Calculated properties

According to HSE06, interstitial Mg (Mgᵢ) in BiSbTe₃ (P2/m, no. 10) (chemically ordered alloy) has a nearest-neighbour Mg–Te distance, charge state +2 of 2.92 Å.